DFT results

free-standing (100) slab of monoclinic (P21/c) HfO2 with 6 cation layers, in-plane lattice: relaxed, reference area: as cut, surfaces: bare
functional: r2SCAN+rVV10
remark: this method missed its lab check
expansion (+) or contraction (−) of the 1–2 cation layer spacing relative to bulk (numbering starts at the outermost layer, both faces averaged): -2.0 %
expansion (+) or contraction (−) of the 2–3 cation layer spacing relative to bulk (numbering starts at the outermost layer, both faces averaged): 0.3 %
expansion (+) or contraction (−) of the 3–4 cation layer spacing relative to bulk (numbering starts at the outermost layer, both faces averaged): 0.0 %